At the r2SCAN+rVV10 level, a Ga₂S₃ monolayer (α-In₂Se₃ prototype) (uniform polarization reversal at fixed lattice, starting with the fourfold metal below and sixfold above, s is the path length over all atoms) (remark: not checked against measurements) shows a height of the middle anion above the metals' mean at s = 2.01 Å of 0.00 Å.